Calculated properties

crystal, case, method, remark, ⁶⁷Zn C_Q [MHz], asymmetry ηQ of the quadrupole coupling tensor
amorphous InGaZnO4 (a-InGaZnO4), "Zn atom (bonded to 5 O; 2.66 Å from the defect) at interstitial H (charge +1; as a hydroxyl; nearest metals Ga at 2.5 Å, Zn at 2.6 Å, Zn at 2.7 Å, In at 2.7 Å and Zn at 3.1 Å)", r2SCAN meta-GGA, such values missed their lab check; a learned potential made the glass, 13.5, 0.34